Computed values

Q: What does r2SCAN with HSE06 band edges give for a Bi self-interstitial in Bi$_{3}$Ga$_{5}$O$_{12}$ (Ia$\bar{3}$d) (in the growth that favours it most) (remark: further charges may be stable)?
A: The defect formation energy at mid-gap is 5.75 eV.

Q: What does r²SCAN give for La$_{2}$SnS$_{5}$(221) (Pbam) (outermost layer LaS, subsurface S)?
A: The isotropic part of the surface stress tensor (positive for tension) is 0.6 N/m.

Q: What does DD-RSH-CAM give for a F-on-O substitution in m-ZrO$_{2}$ (site 4e at 0.43 0.17 0.66) (remark: further charges may be stable)?
A: The PL band width W(300 K) for hole capture by the 0 state is 0.64 eV.

Q: What does r²SCAN give for a neutral N vacancy in antiperovskite Mn$_{3}$ZnN (Pm$\bar{3}$m) (N-rich)?
A: The E$_{form}$ is 2.00 eV.

Task: estimate the HSE result for a defect pair of an Al-on-Y substitution and a Si-on-Y substitution in bixbyite Y$_{2}$O$_{3}$ (remark: the host may rearrange around Al_Y–Si_Y(+3)).
Answer: binding energy E$_{b}$ (Fermi level at the host's own trapped hole's level, energy released on pairing) 0.19 eV

Q: What does HSE give for TiP$_{2}$O$_{7}$(100) (Pa$\bar{3}$) (outermost layer O, subsurface P, from the bulk band edges)?
A: The VBM depth below vacuum is 11.00 eV.

Q: What does r²SCAN give for the (010) surface of Sr2InTaO6 (P21/c) (ending in O over O and SrO, from the bulk band edges)?
A: The electron affinity is 2.07 eV.

Task: estimate the r2SCAN with HSE06 band edges result for F on Se's site in Ag2Al2SeS3 (C2).
Answer: zero-phonon line energy E$_{ZPL}$ for capture of a hole by the defect with charge -1 1.71 eV, Franck-Condon shift d$_{FC}$ for capture of a hole by a center of charge -1 0.63 eV, avg. phonon energy (h⁺ capture at q = -1) 25 meV, S (Huang–Rhys, lower bound) for h⁺ capture at q = -1 24.9, classical barrier height E$_{b}$ for nonradiative h⁺ capture at q = -1 0.46 eV and vertical emission energy for radiative hole capture by the -1 state 1.08 eV

Q: What does HSE give for TaMoO$_{4}$(010) (Cmmm) (outermost layer O, subsurface TaMoO$_{2}$, from the bulk band edges)?
A: The VBM depth below vacuum is 5.36 eV.

Q: What does r²SCAN give for Sc$_{3}$RuSi$_{3}$(101) (Pnma) (outermost layer Si, subsurface Sc, Sc and Si)?
A: The isotropic part of the surface stress tensor (positive for tension) is 0.7 N/m.

Task: estimate the r2SCAN+rVV10 with HSE06 band edges result for a Br-on-Se substitution in BaAsSe$_{3}$ (P2$_{1}$/c) (site 4e at 0.13 0.19 0.95) (remark: further charges may be stable).
Answer: transition level ε(+/-) measured from the VBM 1.18 eV and transition level ε(+/-) measured down from the CBM 1.23 eV

Q: What does r2SCAN with HSE06 band edges give for a Sb-on-Ge substitution in Be$_{2}$Ge$_{2}$AsP$_{3}$ (C2) (in the growth that favours it most)?
A: The defect formation energy at mid-gap is 1.19 eV.

Q: What does r2SCAN with HSE06 band edges give for an O vacancy in Ag$_{2}$CuAsO$_{4}$ (P1) (site 1a at 0.75 0.38 0.77, in the growth that favours it most) (remark: further charges may be stable)?
A: The formation energy in the 0 charge state with the Fermi level at the valence band maximum is 0.87 eV.

Task: estimate the r2SCAN+rVV10 result for a neutral As vacancy in orthorhombic SiAs$_{2}$ (site 4h at 0.1 0.61 0.5, As-rich).
Answer: formation energy before geometry optimization 3.02 eV

Q: What does r2SCAN+rVV10 give for the (-111) surface of C11H11NO5Zn (P-1) (ending in 3 H over OH3)?
A: The specific surface energy is 0.24 J m⁻².

Q: What does HSE give for a Zr-on-Sc substitution in bixbyite Sc$_{2}$O$_{3}$?
A: The metastable transition level ε(+/0) measured from the VBM is 5.24 eV, the metastable transition level ε(+/0) measured down from the CBM is 0.46 eV, the metastable transition level ε(0/-) measured from the VBM is 5.19 eV and the metastable transition level ε(0/-) measured down from the CBM is 0.51 eV.